DFT results

| Crystal | Space group | Case | Method | Remark | Result |
|---|---|---|---|---|---|
| CdSnO₂ | No. 99 | at 3 GPa | CHGNet 0.3.0+D3(BJ) (machine-learned potential) | doubtful: it relaxed to a cell whose proportions differ from the given one's by over 8% | volume 14.5 Å³/atom |
| AlCoGeN | No. 187 | at 1.5 GPa | rev-vdW-DF2 | - | lattice constant a 2.832 Å; lattice constant c 14.83 Å; density 5.564 g/cm³; mean distance to the nearest neighbour 2.282 Å; mean distance from the Co site to its 3 nearest neighbours 1.822 Å |
| InAl₅PAs₅ | No. 8 | - | GFN1-xTB (tight binding) | - | volume 22.2 Å³/atom |
| B₃N₂P | No. 8 | - | GW (G₀W₀@PBE) | - | theoretical band gap 1.65 eV |
| VN | No. 186 | on the lattice of AlN | r²SCAN | - | mean distance to the nearest neighbour 1.840 Å; mean distance from the V site to its 4 nearest neighbours 1.890 Å |
| TiPtTe₄ | No. 10 | - | PBE+D3(BJ) | - | density 8.190 g/cm³; mean distance to the nearest neighbour 2.723 Å; lattice constant a 5.820 Å; lattice constant b 3.913 Å; lattice constant c 6.707 Å; β of the conventional cell 90.48 ° |
| ordered Ge₀.₇₅Si₀.₂₅ | No. 156 | - | PBEsol | without LO-TO splitting | highest zone-center phonon frequency 396 cm-1 |
| Ge₇C | No. 156 | - | PET-OMAD-S (machine-learned potential) | - | shear modulus (Hill average) 42.84 GPa; Young's modulus (Hill average) 108.0 GPa; elastic constant C11 127.7 GPa; elastic constant C12 49.34 GPa; elastic constant C13 39.99 GPa; elastic constant C33 166.9 GPa |
| NbMo₃S₇Se | No. 6 | -3% biaxial strain in the (001) plane | GFN1-xTB (tight binding) | doubtful: it relaxed to a cell whose proportions differ from the given one's by over 8% | volume 16.6 Å³/atom |
| Mg₃ZnN | No. 221 | - | PBE | - | lowest optical phonon at the zone centre (negative if imaginary) 139.0 cm⁻¹ |
| ordered W₀.₅Mo₀.₅Al₅ | No. 149 | +1% biaxial strain in the (10-10) plane | PBE | - | density of states within about 0.4 eV of the Fermi level 0.198 states/eV per atom; energy relative to the unstrained cell 2.619 meV/atom; mean in-plane stress, positive in tension 2.707 GPa |
| ScTaS₂ | No. 164 | - | SevenNet-l3i5 (machine-learned potential) | - | bulk modulus 127 GPa |
| rock-salt InN | Fm-3m | - | PBEsol | - | shear modulus (Hill average) 105.5 GPa; Young's modulus (Hill average) 265.0 GPa; elastic constant C11 290.6 GPa; elastic constant C12 125.8 GPa; elastic constant C44 124.5 GPa; Poisson's ratio (Hill average) 0.256 |
| Nb₂WMo₂ | No. 12 | +1.2% uniaxial strain along [010] | PBEsol | - | longest distance from Mo to its first shell of neighbours 3.234 Å; mean transverse strain -0.397 % |
| GeC | P63/mmc | started as NiAs type | rev-vdW-DF2 | - | formation energy 1.32 eV/atom |
| Sr₂Hf₂O₅Te | No. 97 | at 6 GPa | PBEsol | - | volume 15.6 Å³/atom |